DFT results

ZnTe (zinc telluride) (P6_3mc), Cu_Zn defect, 2b position, fractional coordinates 1/3, 2/3, 0.12 / r2SCAN+rVV10 with HSE06 band edges (remark: further charges may be stable) / acceptor ionization energy (0/−): 0.55 eV / (0/−) charge transition level below the CBM: 1.78 eV [observed: ZnTe (F-43m): defect level above the valence band 150 meV (for Cu, acceptor), defect level above the valence band 0.15 eV (for Cu, acceptor, Zn site)]
double perovskite Ba2TmNbO6, V_O defect / HSE06 hybrid DFT (remark: further charges may be stable; 4f levels left out) / (2+/+) charge transition level above the VBM: 3.40 eV / (2+/+) charge transition level below the CBM: 1.10 eV / (+/0) charge transition level above the VBM: 4.13 eV / donor ionization energy (+/0): 0.37 eV
1:2 ordered perovskite barium magnesium tantalate, K_Ba defect, Wyckoff 2d, x = 1/3, y = 2/3, z = 0.34 / HSE06 hybrid DFT (remark: further charges may be stable) / (+/−) charge transition level above the VBM: 0.40 eV / (+/−) charge transition level below the CBM: 4.45 eV
Cu2CdGeSe4 (Pmn21), Mg on Cu's site / HSE06 hybrid DFT / (+/0) charge transition level above the VBM: 0.94 eV / donor ionization energy (+/0): 0.00 eV